Computed values

Formula & System & Functional & Remark & Result \\
\hline
amorphous (Al$_{0.62}$Y$_{0.31}$La$_{0.07}$)$_{2}$O$_{3}$ & - & r2SCAN+rVV10 & a learned potential made the glass & gravimetric density 4.131 g/cc; modulus of elasticity 123.188 GPa; average cation coordination 5.233; average bond length 2.062 Å; formation energy -3.463 eV/atom \\
amorphous Hf65Mg18Al17 oxide & - & r2SCAN+rVV10 & a learned potential made the glass & ion-clamped dielectric constant 3.96; static relative permittivity 16.4 \\
amorphous Zr$_{2}$Al$_{2}$O$_{7}$ & $\mathrm{Ag_{Al}}$, arithmetic mean over sites & HSE06 & this method missed its lab check; a learned potential made the glass & vertical CTL (+1 → 0) vs. VBM 2.64 eV; vertical CTL (+1 → 0) depth from the CBM 2.68 eV; vertical CTL (0 → -1) vs. VBM 3.35 eV; vertical CTL (0 → -1) depth from the CBM 1.87 eV; vertical CTL (-1 → 0) vs. VBM 0.61 eV; vertical CTL (-1 → 0) depth from the CBM 4.61 eV \\
amorphous germanium-silicon-sulfur (43 at.% Ge, 21 at.% Si and 36 at.% S) & - & r2SCAN with HSE06's shift & a learned potential made the glass; this method failed a lab check: Tauc gap, between like materials & calculated band gap energy by the Tauc method 0.974 eV \\
zirconium-copper glass (65 at.% Zr and 35 at.% Cu) & - & r2SCAN & a learned potential made the glass; this method failed its lab check & κ$_{tot}$(300 K) 5.28 W/m·K; electron thermal conductivity at 300 K 4.65 W/m·K; phonon contribution to the thermal conductivity at 300 K 0.63 W/m·K \\
amorphous IGO (In:Ga = 65:35) & - & r2SCAN with HSE06's shift & a learned potential made the glass & index of refraction at 633 nm 2.060 \\
amorphous Si-P-Al-O (cation ratio Si:P:Al = 68:17:15) & - & r2SCAN+rVV10 & a learned potential made the glass; the cells have voids; this method failed its lab check; its conductivities tend to be low & Allen–Feldman (AF) thermal conductivity at T = 300 K 0.875 W/m·K; coefficient of thermal diffusivity at 300 K 0.520 mm²/s \\
amorphous Ga-Hf-O (cation ratio Ga:Hf = 50:50) & - & r2SCAN+rVV10 & a learned potential made the glass & ion-clamped dielectric constant 3.94; static relative permittivity 15.4 \\
amorphous Si56La36Al8 oxide & - & r2SCAN+rVV10 & a learned potential made the glass; this method failed its lab check; its conductivities tend to be low & Allen–Feldman κ at 600 K 0.767 W/m·K \\
amorphous Si$_{28}$La$_{7.9}$O$_{56.4}$N$_{7.7}$ & - & r2SCAN & a learned potential made the glass & formation energy -2.827 eV/atom \\
amorphous As20Ge10Se57.4S12.6 & - & HSE06 & a learned potential made the glass & calculated bandgap without tail states 2.324 eV \\
amorphous Ti/Y-doped SiO$_{2}$ (7 cation % Ti and 5 cation % Y) & - & a learned potential & - & specific mass 2.339 g/cc; number density 65.333 atoms/nm³; mean coordination of the cations 4.109 \\
amorphous InGaZnO$_{4}$ & $\mathrm{Sn_{Zn}}$, arithmetic mean over sites & HSE06 & this method failed its lab check; a learned potential made the glass; only 1 of 6 sites gave a value & E(+/2+) - E$_{VBM}$ 2.87 eV; E$_{CBM}$ - E(+/2+) -0.37 eV; E(0/+) - E$_{VBM}$ 2.32 eV; E$_{CBM}$ - E(0/+) 0.18 eV \\
amorphous Ge30Sn6As5Te59 & - & r2SCAN with HSE06's shift & a learned potential made the glass; this method failed a lab check: Tauc gap, between like materials & calculated band gap energy by the Tauc method 0.343 eV \\
amorphous Zn-Sn-In-Ga-O (cation ratio Zn:Sn:In:Ga = 55:27:12:6) & - & r2SCAN+rVV10 & a learned potential made the glass & gravimetric density 6.050 g/cc; modulus of elasticity 104.553 GPa; average cation coordination 4.783; average bond length 2.027 Å; formation energy -1.684 eV/atom \\
cobalt-scandium-boron-phosphorus glass (55 at.% Co, 6 at.% Sc, 30 at.% B and 9 at.% P) & - & r2SCAN & a learned potential made the glass & specific mass 7.01 g/cc \\